First-principles data

LaRh2Si2P in I4/mmm by r²SCAN -> ΔE$_f$ -0.97 eV/atom
RuPdSi$_2$ in P4/mmm by SG4 -> ΔE$_f$ -0.54 eV/atom
CdHgS$_2$ in P3m1 by PBEsol -> ΔE$_f$ -0.39 eV/atom
CaSn$_2$S$_3$ in I4/mmm by PET-OMAD-S (machine-learned potential) -> ΔE$_f$ -1.04 eV/atom
HfW$_3$C$_2$As$_2$ in P3m1 by r2SCAN+rVV10 (remark: doubtful: it includes the strain energy of another functional's geometry) -> ΔE$_f$ -0.19 eV/atom
HfZrTa$_2$N$_2$ in Imma by PBEsol -> ΔE$_f$ -1.23 eV/atom
NbPd$_2$ in I4/mmm by optB88-vdW (remark: doubtful: it includes the strain energy of another functional's geometry) -> ΔE$_f$ -0.39 eV/atom
Ni$_2$Zn$_2$Ge in P$\bar{3}$m1 by AM05 (remark: doubtful: it includes the strain energy of another functional's geometry) -> ΔE$_f$ -0.25 eV/atom
YCuSnSe$_2$S in Cc by PBEsol -> ΔE$_f$ -1.02 eV/atom
Sc$_2$YAl$_3$N$_6$ in P3m1 by N12 -> ΔE$_f$ -1.25 eV/atom
Ti$_2$TaN$_3$ in Immm by MS-B86bl -> ΔE$_f$ -1.36 eV/atom
Cd$_2$Mg$_5$Te$_7$ in R3m by LDA -> ΔE$_f$ -0.69 eV/atom